Computed values

At the HSE level, a Si vacancy containing 4 H atoms close to the interface between Si3N4 and the underlying Si(001) (1.2 Å into the Si from interface 1) (remark: one site in one model; its depth differs with its charge) shows a net spin moment, q = +2 of 0.00 μB.
According to HSE, C occupying one Si site near the interface between (11-20)-oriented 4H-SiC and its SiO2 overlayer (0.9 Å into the 4H-SiC from interface 1, at a site bonded to 3 C + 1 O) (remark: one site in one model) has a net spin moment, q = -2 of 0.00 μB, a C–C bond length, the shortest bond of the C atom, in charge state -2 of 1.567 Å and an IAO charge of the C atom, charge state -2 of -0.26 e.